Computed values

1. BiInO2S (I4mm): vdW-DF-cx cell volume per atom 16.9 Å^3/atom
2. Hf2ZrMoN4 (P3m1), at 5 GPa: DFT-r2SCAN calculated band gap 0.00 eV
3. M′-type NdTaO4, -1% equibiaxial strain in (010): PET-OMat-S (machine-learned potential) strain energy 2.532 meV/atom, average in-plane stress (tensile positive) -3.043 GPa
4. KScRu2O6 (Amm2): DFT-PBE net spin moment 0.16 μB per atom